Computed values

According to HSE06 on r²SCAN geometries, an O atom (bonded to 1 In, 1 Ga and 1 Zn; 3.30 Å from the defect) at an O vacancy holding one H (charge -1; as H on metal; the missing O was bonded to 3 In; nearest metals In at 2.0 Å, In at 2.2 Å, In at 2.3 Å, Ga at 3.2 Å and Zn at 3.6 Å) in a-InGaZnO4 at a low density of 4.75 g/cm³ (remark: such values missed their lab check; a learned potential made the glass; it may ionize in a larger cell; metals trap two of the electrons, and in HSE06 such forms are almost never as stable as charge +1) has a C_Q (e²qQ/h) of ¹⁷O of 4.08 MHz.